Simulation summary

AgAl3Au2Sc3 (P31c) by HISS -> density of states within about 0.4 eV of the Fermi energy 0.211 states/eV per atom
GeRuTi (Pnma) by DFT (r2SCAN) -> density of states within about 0.4 eV of the Fermi energy 0.457 states/eV per atom
Al3NiTa2 (R-3m), substitutional Ag on the Ni site (Ag_Ni), 1-in-4 replacement by TASK -> density of states within about 0.4 eV of the Fermi energy 0.407 states/eV per atom
Re4Al11 (P-1), Ge substituting for Al (site 2 of 6), 9.09% Ge by hybrid DFT (HSE06) -> density of states within about 0.4 eV of the Fermi energy 0.034 states/eV per atom
AgZn2Zr (P4/mmm), neutral antisite Zn on the Zr sublattice (Zn_Zr), 32-site supercell by DFT (PBEsol) -> density of states within about 0.4 eV of the Fermi energy 0.504 states/eV per atom
C3Hf6N4Zr (C2/m), neutral C vacancy (V_C) (site 2 of 2), 42-site supercell by DFT (PBEsol) -> density of states within about 0.4 eV of the Fermi energy 0.241 states/eV per atom
AsNb7P7Ta (P2), neutral Nb vacancy (V_Nb) (site 1 of 5), 32-site supercell by HSE12s -> density of states within about 0.4 eV of the Fermi energy 0.315 states/eV per atom
IrMg4RhSn2 (P-6m2), substitutional Ni on the Rh site (Ni_Rh), 1-in-4 replacement by DFT (r2SCAN) -> density of states within about 0.4 eV of the Fermi energy 0.315 states/eV per atom
AlCo2Ir2Ti2Zn (P-4m2), neutral antisite Zn on the Ti sublattice (Zn_Ti) (site 1 of 2), 32-site supercell by optPBE-vdW -> density of states within about 0.4 eV of the Fermi energy 0.482 states/eV per atom, spin polarisation of the electronic states near the Fermi level 22.07 %, net spin magnetisation per cell 2.088 μ_B, max. atomic spin moment m_s 0.357 μ_B
FeNb2V3 (R-3m), substitutional Mo on the Fe site (Mo_Fe), 1-in-4 replacement by DFT (r2SCAN) -> density of states within about 0.4 eV of the Fermi energy 0.807 states/eV per atom
Nb3Zn (Pm-3n), neutral Zn vacancy (V_Zn), 32-site supercell by hybrid DFT (HSE06) -> density of states within about 0.4 eV of the Fermi energy 0.985 states/eV per atom
S4SnTa (P2_1/m) by rVV10 -> density of states within about 0.4 eV of the Fermi energy 0.276 states/eV per atom
B2 AlIr, substitutional Pd on the Ir site (Pd_Ir), 1-in-16 replacement by rev-vdW-DF2 -> density of states within about 0.4 eV of the Fermi energy 0.361 states/eV per atom
A15 Mo3Si (Pm-3n) by hybrid DFT (HSE06) -> density of states within about 0.4 eV of the Fermi energy 0.367 states/eV per atom, G_H 149.4 GPa, modulus of elasticity (Hill average) 380.1 GPa, elastic stiffness coefficient c11 526.1 GPa, elastic stiffness coefficient c12 154.3 GPa, elastic stiffness coefficient c44 128.9 GPa; vs expt.: Young's modulus = 304.11 GPa, C11 = 505 GPa (single crystal, nanoindentation), C44 = 130 GPa (single crystal, nanoindentation)
PtSe6Ti3 (R-3), neutral Ti vacancy (V_Ti) (site 2 of 2), 30-site supercell by hybrid DFT (HSE06) -> density of states within about 0.4 eV of the Fermi energy 0.371 states/eV per atom
L21 AlCo2Mn by DFT (r2SCAN) -> density of states within about 0.4 eV of the Fermi energy 0.690 states/eV per atom, spin polarisation of the electronic states near the Fermi level 32.32 %, max. atomic spin moment m_s 2.903 μ_B